First-principles data

SG4 predicts that Ge1 O10 Si1 Sn2 Zn2 in C2 has an energy of mixing from ZnSnGeO5 and ZnSnSiO5 in the C2/c structure of 3.229 meV/atom.